r²SCAN run on intermetallic MnCu3 (Pm-3m) finished: incompressibility = 136 GPa
r²SCAN run on Li11TiP5 (Cm) finished: incompressibility = 40 GPa
r²SCAN run on lutetium zirconium nitride (LuZr2N3) (P-3m1) finished: incompressibility = 237 GPa
r²SCAN run on Gd3BiO3 (C2/m) finished: incompressibility = 98 GPa